Simulation summary

formula & space group & system & functional & defect formation energy [eV] \\
\hline
Al2Mo3O12 & Pbcn & neutral Mo vacancy, Mo-rich & r2SCAN & 12.42 \\
YAgSi & P-62m, No. 189 & neutral Y vacancy (VY), Y-rich chemical potentials & r2SCAN & 4.09 \\
LaTa$_2$N$_4$ & Pnma, No. 62 & neutral N vacancy (VN), N-rich chemical potentials & r2SCAN & 3.28 \\
ordered CdSe$_{0.5}$S$_{0.5}$ & P3m1, No. 156 & neutral Se vacancy (VSe), Se-rich chemical potentials & r²SCAN+rVV10 & 2.73 \\
CaPdIn$_4$ & Cmcm, No. 63 & neutral Ca vacancy (VCa), Ca-rich chemical potentials & r2SCAN & 2.46 \\
CaZnO$_2$ & Pnma, No. 62 & neutral Zn vacancy (VZn), Zn-rich chemical potentials & r²SCAN+rVV10 & 4.86 \\
M-gadolinium tantalate & - & neutral O vacancy (VO), O-rich chemical potentials & r2SCAN & 6.35 \\
Pt2CuSn & P4/mmm & neutral Sn vacancy, Sn-rich & r2SCAN & 1.25 \\